Computed values

Compound & Space group & Theory & Minimum optical phonon frequency ω_min at the Γ point (imaginary modes negative) [cm^-1] & ρab (phonon-limited, 300 K) [μΩ-cm] & c-axis electron-phonon resistivity at 300 K [μΩ-cm] & λ & Conduction-electron mean free path at 300 K [nm] \\
\hline
SrY2P & #166 & DFT (PBEsol) & 30.16 & 49.46 & 106.6 & 0.318 & 4.205 \\